Q: What does HSE06 hybrid DFT give for CaSrF4 (P4/mmm) (biaxial ε_∥ = -3%, (001) plane)?
A: The volume is 14 Å³ per atom.

Task: estimate the N12 result for HgZnCd2Te4 (Pmm2) (remark: doubtful: the gap is so narrow that the bands may be inverted).
Answer: mean electron mass 0.03 electron masses

Q: What does PET-OMat-S (machine-learned potential) give for Al2Ti5W (P-4m2)?
A: The energy of formation is -0.2 eV per atom.

Q: What does AM05 give for CuFeAg2As2O8 (P-4)?
A: The largest spin moment on one atom is 3.669 μB.

Task: estimate the rMS-RPBEl result for Sn3Ge2Si7 (P3m1) ((11-20)-plane biaxial strain: +2%, cell clamped out of plane).
Answer: calculated band gap 0.3 eV

Q: What does rVV10 give for C6H4Br2O2Te (Pc)?
A: The hole mass (harmonic mean over directions) is 1.534 m_e, the shear modulus (Hill average) is 5.99 GPa, the Young's modulus (Hill average) is 15.82 GPa and the Poisson's ratio (Hill average) is 0.322.

Task: estimate the r2SCAN meta-GGA result for AlGaSb2 (R3m).
Answer: density 4.834 g/cm³, mean distance to the nearest neighbour 2.663 Å, lattice constant a 4.358 Å, lattice constant c 42.63 Å and mean distance from the Sb site to its 4 nearest neighbours 2.667 Å

Q: What does HSE06 hybrid DFT give for CoPt4Mo3 (Cmm2)?
A: The calculated band gap is 0.0 eV.